Relaxed structures from a DFT study of interstitial As at the 90° Shockley partial in Si (Fd-3m)

They can include metastable forms and reference structures, such as a clean host or a free molecule. Learned potentials proposed many of the starting structures, and made any amorphous part.

The defect in the dipole's cell (AsSi576, net moment 1 μB), relaxed in r2SCAN:
577
Lattice="18.8602 -18.9094 0.0129 21.0645 18.9094 -0.0214 0 0 15.3992" pbc="T T T"
Si 19.655 -16.15 0.016
Si 21.841 -15.351 0.018
Si 21.744 -12.996 0.011
Si 17.317 -12.188 0.009
Si 23.927 -12.171 0.01
Si 17.272 -9.824 0.007
Si 23.89 -9.834 0.006
Si 19.495 -9.046 0.008
Si 19.515 -6.686 0.009
Si 28.302 -5.989 0.013
Si 8.259 -5.889 0.005
Si 15.069 -5.888 0.002
Si 21.74 -5.903 0.007
Si 28.321 -3.667 0.009
Si 34.768 -3.577 0.018
Si 15.16 -3.524 0.002
Si 21.839 -3.544 0.009
Si 3.683 -2.763 0.019
Si 17.432 -2.751 0.004
Si 24.071 -2.757 0.002
Si 17.729 -0.402 0.013
Si 1.102 0.398 0.034
Si 19.967 0.4 -0.002
Si 20.264 2.749 0.006
Si 7.348 2.789 0.001
Si 13.747 2.899 0.017
Si 22.52 3.535 0.007
Si 15.954 3.615 0.007
Si 29.401 5.799 -0.007
Si 22.628 5.894 0.003
Si 16.017 5.951 0.009
Si 18.228 6.719 0.003
Si 24.879 6.658 0.006
Si 31.638 6.658 -0.013
Si 24.902 9.028 0
Si 11.642 9.072 -0.009
Si 18.247 9.067 0.006
Si 27.138 9.81 0.007
Si 13.838 9.863 0.028
Si 20.457 9.853 -0.001
Si 20.42 12.209 -0.001
Si 27.107 12.19 -0.003
Si 15.996 12.986 0.007
Si 22.632 12.991 -0.005
Si 22.538 15.35 -0.005
Si 18.084 16.153 0
Si 30.487 -2.837 0.06
Si 3.363 -0.402 0.083
Si 7.634 0.426 0.071
Si 13.8 12.208 0.06
Si 13.343 0.618 0.262
Si 11.133 0.619 1.256
Si 31.302 0.406 1.684
Si 11.715 -3.425 1.804
Si 10.582 2.871 1.76
Si 16.344 -16.13 1.937
Si 18.544 -15.34 1.942
Si 18.434 -12.984 1.936
Si 25.033 -12.959 1.922
Si 13.971 -12.178 1.932
Si 20.639 -12.201 1.935
Si 13.929 -9.809 1.924
Si 20.593 -9.848 1.932
Si 27.191 -9.813 1.906
Si 22.798 -9.058 1.934
Si 29.41 -9.079 1.928
Si 9.437 -9.048 1.934
Si 16.16 -9.029 1.936
Si 29.392 -6.755 1.936
Si 16.174 -6.662 1.939
Si 22.809 -6.713 1.934
Si 9.435 -6.642 1.925
Si 18.416 -5.894 1.936
Si 25.019 -5.947 1.928
Si 11.685 -5.824 1.865
Si 25.084 -3.607 1.93
Si 4.836 -3.543 1.947
Si 18.509 -3.534 1.94
Si 14.049 -2.698 1.906
Si 20.756 -2.75 1.93
Si 27.533 -0.56 1.941
Si 21.024 -0.399 1.921
Si 33.474 -0.431 1.899
Si 23.293 0.38 1.88
Si 37.727 0.418 1.918
Si 23.632 2.724 1.919
Si 30.703 2.702 1.861
Si 4.088 2.759 1.933
Si 16.968 2.761 1.934
Si 25.94 3.454 1.911
Si 6.238 3.608 1.904
Si 19.195 3.551 1.931
Si 32.914 3.57 1.908
Si 12.715 3.735 1.92
Si 26.013 5.836 1.916
Si 19.301 5.906 1.927
Si 32.815 5.927 1.917
Si 12.739 6.042 1.929
Si 28.282 6.585 1.939
Si 21.528 6.695 1.924
Si 8.351 6.773 1.862
Si 14.95 6.754 1.931
Si 28.282 8.996 1.924
Si 14.949 9.085 1.938
Si 21.559 9.056 1.923
Si 23.787 9.837 1.92
Si 17.149 9.863 1.927
Si 17.109 12.208 1.927
Si 23.758 12.203 1.921
Si 19.304 12.999 1.922
Si 25.982 12.999 1.921
Si 19.206 15.352 1.918
Si 21.397 16.145 1.916
Si 21.094 18.506 1.923
Si 31.553 -5.882 1.997
Si 27.3 -2.888 1.953
Si 33.685 -2.781 1.955
Si 7.058 -2.71 1.954
Si 14.522 -0.37 2.006
Si 4.491 0.412 2.002
Si 16.736 0.407 1.958
Si 31.489 -3.509 2.067
Si 6.801 -0.342 2.107
Si 29.464 0.222 2.98
Si 11.232 -0.341 3.461
Si 9.475 3.686 3.695
Si 26.085 -9.081 3.841
Si 12.783 -9.024 3.842
Si 12.79 -6.627 3.822
Si 10.655 -2.649 3.751
Si 24.235 -0.434 3.848
Si 36.687 -0.39 3.85
Si 26.452 0.304 3.826
Si 34.449 0.426 3.829
Si 13.688 2.786 3.825
Si 34.055 2.775 3.846
Si 29.415 3.215 3.845
Si 22.527 3.535 3.837
Si 36.269 3.572 3.846
Si 22.637 5.899 3.841
Si 9.457 6.011 3.763
Si 31.626 6.639 3.843
Si 18.211 6.697 3.849
Si 24.89 6.666 3.83
Si 11.649 6.779 3.849
Si 18.236 9.048 3.846
Si 24.918 9.044 3.836
Si 20.447 9.84 3.847
Si 27.16 9.839 3.836
Si 20.412 12.197 3.845
Si 27.15 12.236 3.837
Si 22.621 12.982 3.843
Si 22.52 15.34 3.84
Si 18.107 16.156 3.846
Si 19.661 -16.146 3.869
Si 21.845 -15.345 3.87
Si 15.101 -12.976 3.859
Si 21.742 -12.995 3.861
Si 17.318 -12.195 3.863
Si 23.932 -12.2 3.857
Si 10.554 -9.87 3.857
Si 23.886 -9.86 3.856
Si 17.273 -9.834 3.858
Si 19.493 -9.057 3.859
Si 26.073 -6.758 3.855
Si 19.51 -6.699 3.858
Si 28.289 -6.057 3.867
Si 15.051 -5.864 3.862
Si 21.73 -5.915 3.858
Si 8.322 -5.81 3.858
Si 28.273 -3.756 3.891
Si 21.818 -3.561 3.855
Si 34.799 -3.577 3.866
Si 15.118 -3.488 3.869
Si 8.309 -3.394 3.851
Si 3.657 -2.771 3.862
Si 24.039 -2.788 3.855
Si 17.408 -2.738 3.866
Si 3.343 -0.409 3.869
Si 17.702 -0.388 3.921
Si 1.113 0.404 3.85
Si 13.427 0.429 3.899
Si 19.966 0.4 3.872
Si 27.02 2.621 3.852
Si 20.271 2.75 3.852
Si 7.304 2.892 3.856
Si 15.903 3.562 3.854
Si 29.408 5.711 3.856
Si 15.995 5.916 3.852
Si 11.64 9.099 3.855
Si 13.847 9.858 3.855
Si 13.818 12.194 3.87
Si 16.009 12.986 3.853
Si 30.394 -2.87 4.09
Si 7.712 0.602 4.123
Si 29.735 -0.772 4.995
Si 9.913 0.609 5.125
Si 10.453 2.853 5.627
Si 11.704 -3.434 5.737
Si 27.492 -0.681 5.677
Si 33.438 -0.435 5.739
Si 25.893 3.5 5.746
Si 28.26 6.611 5.746
Si 8.362 6.744 5.714
Si 16.337 -16.142 5.798
Si 18.538 -15.349 5.798
Si 18.43 -12.993 5.792
Si 25.03 -12.949 5.796
Si 13.954 -12.198 5.781
Si 20.635 -12.21 5.79
Si 20.584 -9.858 5.787
Si 13.919 -9.825 5.767
Si 27.195 -9.835 5.76
Si 9.431 -9.052 5.779
Si 22.789 -9.076 5.782
Si 29.4 -9.073 5.795
Si 16.153 -9.044 5.78
Si 29.394 -6.754 5.806
Si 9.431 -6.651 5.78
Si 16.173 -6.678 5.778
Si 22.789 -6.736 5.786
Si 24.994 -5.982 5.783
Si 31.603 -6.021 5.841
Si 18.414 -5.905 5.782
Si 11.677 -5.831 5.76
Si 25.011 -3.659 5.795
Si 4.821 -3.561 5.776
Si 18.511 -3.546 5.781
Si 27.207 -2.969 5.803
Si 20.756 -2.755 5.782
Si 33.703 -2.797 5.788
Si 7.027 -2.713 5.767
Si 14.009 -2.692 5.817
Si 21.016 -0.403 5.793
Si 4.327 0.403 5.822
Si 16.575 0.415 5.846
Si 23.241 0.399 5.777
Si 37.775 0.413 5.762
Si 23.603 2.742 5.768
Si 4.09 2.768 5.782
Si 16.953 2.757 5.782
Si 19.189 3.544 5.773
Si 32.877 3.524 5.784
Si 6.245 3.626 5.8
Si 12.665 3.589 5.752
Si 12.709 5.934 5.758
Si 19.298 5.904 5.772
Si 25.991 5.868 5.758
Si 32.796 5.893 5.769
Si 14.917 6.714 5.772
Si 21.529 6.686 5.766
Si 21.558 9.047 5.768
Si 28.271 9.011 5.756
Si 14.932 9.058 5.778
Si 17.143 9.832 5.77
Si 23.787 9.824 5.763
Si 17.114 12.175 5.765
Si 23.753 12.19 5.763
Si 19.306 12.988 5.77
Si 25.974 12.983 5.76
Si 19.216 15.344 5.768
Si 21.408 16.143 5.771
Si 21.154 18.511 5.773
Si 31.585 -3.707 5.897
Si 6.534 -0.378 5.88
Si 14.256 -0.33 5.946
Si 30.66 2.654 5.85
Si 31.276 0.379 6.246
Si 9.816 -0.374 7.309
Si 10.403 -2.682 7.595
Si 26.61 0.335 7.6
Si 34.516 0.359 7.645
Si 9.472 3.673 7.586
Si 9.448 5.995 7.64
Si 19.666 -16.149 7.723
Si 21.849 -15.348 7.721
Si 15.082 -12.994 7.711
Si 21.751 -12.992 7.714
Si 17.302 -12.201 7.715
Si 23.934 -12.165 7.713
Si 10.549 -9.867 7.708
Si 17.262 -9.837 7.711
Si 23.9 -9.825 7.709
Si 12.784 -9.051 7.693
Si 19.485 -9.055 7.711
Si 26.107 -9.046 7.687
Si 12.809 -6.666 7.672
Si 19.504 -6.695 7.713
Si 26.119 -6.709 7.703
Si 8.257 -5.888 7.703
Si 15.062 -5.894 7.704
Si 21.728 -5.91 7.711
Si 28.335 -5.947 7.725
Si 21.812 -3.551 7.717
Si 28.374 -3.604 7.734
Si 34.81 -3.63 7.69
Si 8.182 -3.514 7.696
Si 15.156 -3.527 7.704
Si 3.685 -2.767 7.718
Si 17.426 -2.752 7.706
Si 24.037 -2.766 7.713
Si 17.719 -0.401 7.717
Si 24.336 -0.416 7.665
Si 36.735 -0.409 7.679
Si 1.126 0.399 7.749
Si 19.952 0.403 7.703
Si 27.004 2.683 7.656
Si 34.032 2.703 7.708
Si 7.348 2.786 7.7
Si 20.259 2.752 7.703
Si 13.749 2.898 7.714
Si 29.327 3.424 7.687
Si 22.514 3.54 7.696
Si 15.955 3.617 7.703
Si 36.242 3.551 7.704
Si 29.362 5.819 7.686
Si 22.624 5.898 7.696
Si 16.017 5.955 7.701
Si 31.611 6.64 7.688
Si 11.652 6.736 7.681
Si 18.23 6.719 7.699
Si 24.875 6.662 7.688
Si 24.898 9.031 7.692
Si 11.647 9.056 7.689
Si 18.247 9.066 7.699
Si 13.854 9.815 7.72
Si 20.459 9.847 7.695
Si 27.137 9.806 7.686
Si 20.422 12.202 7.695
Si 27.105 12.187 7.687
Si 16.021 12.944 7.691
Si 22.634 12.986 7.693
Si 22.54 15.344 7.694
Si 18.109 16.134 7.693
Si 30.595 -2.859 7.837
Si 3.378 -0.404 7.79
Si 7.632 0.423 7.771
Si 13.833 12.141 7.75
Si 13.345 0.617 7.961
Si 31.182 -0.626 8.378
Si 11.135 0.618 8.954
Si 33.357 -0.607 9.427
Si 11.714 -3.423 9.504
Si 10.584 2.868 9.46
Si 16.346 -16.145 9.637
Si 18.544 -15.344 9.642
Si 18.435 -12.987 9.635
Si 25.033 -12.964 9.622
Si 13.903 -12.255 9.631
Si 20.64 -12.199 9.635
Si 13.893 -9.862 9.624
Si 20.598 -9.843 9.631
Si 27.188 -9.827 9.607
Si 16.131 -9.062 9.636
Si 29.406 -9.107 9.624
Si 9.431 -9.042 9.632
Si 22.805 -9.046 9.633
Si 29.396 -6.79 9.631
Si 16.157 -6.686 9.64
Si 22.822 -6.698 9.632
Si 9.432 -6.638 9.623
Si 18.401 -5.907 9.638
Si 25.036 -5.919 9.624
Si 11.682 -5.822 9.565
Si 25.113 -3.568 9.626
Si 4.835 -3.548 9.647
Si 18.495 -3.543 9.644
Si 33.748 -2.904 9.636
Si 20.74 -2.752 9.638
Si 27.329 -2.803 9.648
Si 14.048 -2.697 9.608
Si 21.003 -0.398 9.631
Si 27.533 -0.444 9.566
Si 23.262 0.393 9.597
Si 37.735 0.404 9.62
Si 23.611 2.738 9.618
Si 4.092 2.755 9.635
Si 16.968 2.768 9.636
Si 32.739 3.377 9.613
Si 25.908 3.487 9.609
Si 6.24 3.604 9.605
Si 19.198 3.554 9.634
Si 12.717 3.731 9.62
Si 32.727 5.796 9.608
Si 19.3 5.911 9.628
Si 25.99 5.862 9.613
Si 12.742 6.036 9.629
Si 28.252 6.627 9.627
Si 14.956 6.742 9.634
Si 21.53 6.694 9.625
Si 8.349 6.761 9.562
Si 28.268 9.024 9.619
Si 14.958 9.067 9.645
Si 21.558 9.055 9.625
Si 23.787 9.833 9.62
Si 17.156 9.852 9.629
Si 17.118 12.194 9.63
Si 23.757 12.199 9.622
Si 19.312 12.988 9.624
Si 25.982 12.993 9.618
Si 19.214 15.338 9.619
Si 21.401 16.138 9.617
Si 21.101 18.499 9.628
Si 31.591 -6.032 9.704
Si 7.056 -2.712 9.655
Si 14.522 -0.368 9.71
Si 4.496 0.409 9.71
Si 16.736 0.412 9.664
Si 30.374 2.649 9.666
Si 31.577 -3.715 9.754
Si 6.804 -0.344 9.811
Si 29.726 0.354 9.859
Si 11.232 -0.34 11.161
Si 34.314 0.345 11.415
Si 9.476 3.681 11.396
Si 15.079 -13.005 11.549
Si 26.087 -9.076 11.537
Si 12.777 -9.028 11.539
Si 26.08 -6.75 11.548
Si 12.788 -6.629 11.52
Si 28.294 -6.053 11.546
Si 24.055 -2.762 11.547
Si 10.654 -2.647 11.451
Si 24.28 -0.408 11.536
Si 36.606 -0.411 11.495
Si 26.506 0.355 11.495
Si 34.012 2.71 11.511
Si 13.689 2.787 11.528
Si 36.233 3.539 11.524
Si 22.635 5.901 11.549
Si 9.457 6.004 11.463
Si 31.614 6.639 11.537
Si 24.887 6.67 11.545
Si 11.649 6.769 11.55
Si 24.915 9.047 11.544
Si 27.155 9.847 11.544
Si 27.148 12.241 11.541
Si 22.621 12.978 11.547
Si 22.517 15.336 11.546
Si 18.11 16.146 11.544
Si 19.666 -16.149 11.565
Si 21.849 -15.345 11.567
Si 21.744 -12.995 11.559
Si 17.301 -12.209 11.556
Si 23.934 -12.198 11.555
Si 10.55 -9.868 11.551
Si 23.89 -9.856 11.553
Si 17.266 -9.845 11.554
Si 19.489 -9.059 11.555
Si 19.513 -6.7 11.555
Si 15.047 -5.866 11.562
Si 21.735 -5.906 11.554
Si 8.32 -5.807 11.558
Si 28.309 -3.748 11.551
Si 21.83 -3.551 11.552
Si 34.816 -3.611 11.586
Si 15.115 -3.489 11.57
Si 8.308 -3.393 11.551
Si 3.656 -2.776 11.564
Si 17.404 -2.738 11.569
Si 3.34 -0.414 11.574
Si 17.703 -0.387 11.628
Si 1.107 0.399 11.557
Si 13.426 0.43 11.601
Si 19.97 0.402 11.587
Si 26.987 2.686 11.562
Si 20.273 2.752 11.559
Si 7.305 2.888 11.556
Si 29.32 3.437 11.609
Si 22.53 3.538 11.552
Si 15.905 3.564 11.559
Si 29.36 5.828 11.578
Si 15.996 5.917 11.562
Si 18.212 6.699 11.555
Si 11.642 9.086 11.555
Si 18.235 9.051 11.557
Si 13.857 9.82 11.575
Si 20.448 9.839 11.553
Si 13.836 12.142 11.604
Si 20.411 12.195 11.553
Si 16.017 12.958 11.566
Si 30.446 -2.887 11.651
Si 7.714 0.599 11.825
Si 29.86 -0.628 11.974
Si 9.914 0.609 12.827
Si 27.715 -0.615 13.238
Si 10.454 2.853 13.329
Si 11.704 -3.432 13.436
Si 33.442 -0.433 13.43
Si 37.702 0.402 13.431
Si 8.362 6.744 13.411
Si 16.331 -16.144 13.473
Si 18.534 -15.352 13.484
Si 18.429 -12.993 13.483
Si 25.029 -12.949 13.494
Si 13.957 -12.195 13.471
Si 20.635 -12.206 13.484
Si 20.591 -9.85 13.482
Si 13.922 -9.821 13.462
Si 27.193 -9.834 13.456
Si 22.797 -9.061 13.477
Si 29.4 -9.073 13.487
Si 9.434 -9.046 13.478
Si 16.156 -9.041 13.476
Si 29.386 -6.754 13.491
Si 16.177 -6.675 13.474
Si 22.808 -6.714 13.479
Si 9.433 -6.647 13.479
Si 31.584 -5.985 13.526
Si 18.42 -5.901 13.479
Si 25.016 -5.943 13.471
Si 11.678 -5.828 13.458
Si 31.549 -3.658 13.549
Si 4.82 -3.561 13.479
Si 25.072 -3.605 13.473
Si 18.52 -3.543 13.478
Si 27.284 -2.901 13.455
Si 20.769 -2.75 13.481
Si 33.688 -2.791 13.483
Si 7.027 -2.714 13.469
Si 14.008 -2.69 13.517
Si 21.054 -0.401 13.495
Si 4.327 0.403 13.521
Si 16.575 0.415 13.55
Si 23.296 0.395 13.488
Si 31.254 0.375 13.463
Si 23.617 2.743 13.484
Si 30.658 2.688 13.47
Si 4.09 2.767 13.481
Si 16.955 2.756 13.486
Si 19.191 3.545 13.479
Si 25.906 3.499 13.491
Si 32.882 3.529 13.453
Si 6.245 3.626 13.499
Si 12.665 3.59 13.455
Si 12.709 5.935 13.463
Si 19.299 5.904 13.478
Si 25.992 5.871 13.479
Si 32.8 5.898 13.456
Si 28.249 6.648 13.492
Si 14.917 6.713 13.487
Si 21.53 6.687 13.475
Si 21.558 9.048 13.474
Si 28.267 9.036 13.476
Si 14.932 9.057 13.506
Si 17.139 9.838 13.485
Si 23.787 9.824 13.471
Si 17.107 12.184 13.491
Si 23.753 12.19 13.468
Si 19.3 12.995 13.477
Si 25.974 12.983 13.466
Si 19.205 15.352 13.478
Si 21.399 16.145 13.473
Si 21.107 18.509 13.46
Si 6.534 -0.378 13.582
Si 14.255 -0.329 13.647
Si 9.817 -0.374 15.01
Si 10.404 -2.683 15.295
As 30.111 -0.484 15.296
Si 26.774 0.295 15.276
Si 9.471 3.679 15.286
Si 9.448 6.002 15.34
Si 15.1 -12.97 15.402
Si 10.558 -9.855 15.403
Si 26.094 -9.06 15.381
Si 12.795 -9.04 15.389
Si 12.814 -6.659 15.368
Si 26.092 -6.729 15.396
Si 8.184 -3.515 15.396
Si 24.438 -0.413 15.365
Si 36.691 -0.392 15.384
Si 34.469 0.417 15.357
Si 27.074 2.654 15.379
Si 34.068 2.769 15.381
Si 29.409 3.392 15.382
Si 36.275 3.576 15.382
Si 11.651 6.749 15.382
